First-principles data

| Formula | Symmetry | System | Theory | Computed band gap [eV] |
|---|---|---|---|---|
| Ge₃S₅Se | Cm | under biaxial strain of +1% in the (001) plane | rSCAN | 0.5 |